DFT results

Formula & System & Method & Remark & Core-level Mo 3d5/2 binding energy (from the Fermi level, calibrated to one measured line) [eV] & Core-level Mo 3d5/2 binding-energy shift (relative to the substrate's own line) [eV] \\
\hline
bare Mo(110) slab & surface Mo atom (bonded to 10 Mo, and to 2 O of the adsorbate; 0.1 Å above the adsorbate-free surface's top heavy atom) beside reacted SO2 (split into 2 × O (on Mo) and S (on Mo)), coverage = 0.89/nm2 & RPBE ΔSCF on r2SCAN+rVV10 geometries & other products may be lower & 228.12 & 0.22 \\